Simulation summary

RuCl2(CO)3 adsorbed on Ru/Si-terminated CsCl-type RuSi(110) precovered with 14.4 Si per nm², 0.97 nm² cell by rev-vdW-DF2 (remark: the surface itself rearranges) => shortest bond from adsorbate Ru to surface Si 2.49 Å, shortest bond from adsorbate Cl to surface Si 2.55 Å, longest Ru-C bond length within the adsorbate 1.99 Å, longest C-O bond length within the adsorbate 1.15 Å, longest Ru-Cl bond length within the adsorbate 2.47 Å